Simulation summary

With r²SCAN+U and HSE06, we obtain for tetragonal GeVO4 in No. 109 a frequency of the most intense IR-active phonon of 236 cm-1, an intensity of the strongest infrared line of 3862 km/mol, a total infrared intensity of 9360 km/mol and a highest polar LO phonon frequency of 844 cm-1.
With r²SCAN+rVV10 and r²SCAN, we obtain for VO(PO4) in P4/n a frequency of the most intense IR-active phonon of 994 cm-1, an intensity of the strongest infrared line of 5564 km/mol, a total infrared intensity of 10723 km/mol and a highest polar LO phonon frequency of 1221 cm-1.
Calculations on Pb2(SeO4)F2 in C2/c with r²SCAN yield a frequency of the most intense IR-active phonon of 791 cm-1, an intensity of the strongest infrared line of 773 km/mol, a total infrared intensity of 4615 km/mol and a highest polar LO phonon frequency of 900 cm-1.
With r²SCAN, we obtain for tetragonal SrCa2F6 in No. 139 a frequency of the most intense IR-active phonon of 240 cm-1, an intensity of the strongest infrared line of 1469 km/mol, a total infrared intensity of 2288 km/mol and a highest polar LO phonon frequency of 449 cm-1.
Calculations on orthorhombic Cd4Se3S in No. 31 with r²SCAN+rVV10 and r²SCAN yield a frequency of the most intense IR-active phonon of 167 cm-1, an intensity of the strongest infrared line of 340 km/mol, a total infrared intensity of 1530 km/mol and a highest polar LO phonon frequency of 285 cm-1.
Calculations on rhombohedral Ca3NiMnO6 in No. 167 with r²SCAN+U and HSE06 yield a frequency of the most intense IR-active phonon of 281 cm-1, an intensity of the strongest infrared line of 1535 km/mol, a total infrared intensity of 8578 km/mol and a highest polar LO phonon frequency of 690 cm-1.
With r²SCAN and HSE06, we obtain for hexagonal Er3NiGaS7 in No. 173 a frequency of the most intense IR-active phonon of 210 cm-1, an intensity of the strongest infrared line of 1538 km/mol, a total infrared intensity of 4788 km/mol and a highest polar LO phonon frequency of 409 cm-1.
With r²SCAN, we obtain for skutterudite iridium triantimonide a frequency of the most intense IR-active phonon of 181 cm-1, an intensity of the strongest infrared line of 197 km/mol, a total infrared intensity of 847 km/mol and a highest polar LO phonon frequency of 212 cm-1.
Calculations on cubic Rb3BiO3 in No. 198 with r²SCAN yield a frequency of the most intense IR-active phonon of 529 cm-1, an intensity of the strongest infrared line of 996 km/mol, a total infrared intensity of 2274 km/mol and a highest polar LO phonon frequency of 609 cm-1.
With r²SCAN+rVV10 and r²SCAN, we obtain for rhombohedral Ca2PI in No. 166 a frequency of the most intense IR-active phonon of 260 cm-1, an intensity of the strongest infrared line of 1188 km/mol, a total infrared intensity of 1651 km/mol and a highest polar LO phonon frequency of 339 cm-1.
Calculations on triclinic AsTeS2 in No. 1 with r²SCAN+rVV10 and r²SCAN yield a frequency of the most intense IR-active phonon of 315 cm-1, an intensity of the strongest infrared line of 230 km/mol, a total infrared intensity of 606 km/mol and a highest polar LO phonon frequency of 376 cm-1.
Calculations on orthorhombic yttrium oxynitrate in No. 54 with r²SCAN+rVV10 and r²SCAN yield a frequency of the most intense IR-active phonon of 1596 cm-1, an intensity of the strongest infrared line of 983 km/mol, a total infrared intensity of 4143 km/mol and a highest polar LO phonon frequency of 1665 cm-1.